Simulation summary

Calculations on one Sb atom on free-standing graphene with a four-atom hole (one C and its three neighbours) whose 6 rim atoms each carry one H with r2SCAN+rVV10 (remark: not checked against measurements) yield an activation energy for penetration of the sheet from the site where it lands of 1.09 eV and an activation energy for penetration of the sheet from its lowest-energy site of 1.30 eV.
Calculations on interstitial C at the metastable form of the coincidence interface of NiAl(110) with N-terminated wurtzite AlN(000-1) (one solute atom per 0.93 nm², matched at 8:11 surface cells, rotated by 12.4°, AlN strained by 3.7% and -2.7%) with PBEsol (remark: the same calculation in r2SCAN missed its lab check; an idealized interface, with no sites tried inside the AlN; the clean interface may be only metastable; the conductor would break within itself first; the fracture surfaces are metastable; includes a transfer of charge that parted faces wouldn't have) yield a Rice-Wang change in work of separation per solute atom, solute on the AlN fracture surface (negative if embrittling) of -3.48 eV.
With CCSD(T)//PBE0-D3(BJ), we obtain for the gas-phase reaction ZrF4 + H2O → ZrF3(OH) + HF (remark: not checked against measurements; the saddle lies below the separated products; the barrier from the reactants' complex may be much higher) an enthalpy of activation at 298 K (one step, relative to separated reactants) of 4.0 kJ/mol.
With r2SCAN with half a core hole, we obtain for an O atom (neighbours Ga at 1.82 Å (which has 4 O), In at 2.08 Å (5 O), In at 2.18 Å (6 O)) in amorphous In-Ga-Zn oxide (In:Ga:Zn = 5:1:3) (defect-free, quenched sample 3, 1 eV broadening, energy scale calibrated to ZnO's measured peak) (remark: not checked against measurements; a learned potential made the glass) an absolute height of the 1st of 5 peaks in the oxygen K-edge absorption spectrum of 1.01 Mb, an O K-edge XAS intensity at the top of peak 2 of 5 (as a cross section) of 0.77 Mb, an oxygen K-edge X-ray absorption cross section at peak 3 of 5 of 0.77 Mb, an O K-edge absorption cross section at the 4th of 5 peaks of 0.71 Mb and an O K-edge absorption cross section at the 5th of 5 peaks of 0.59 Mb.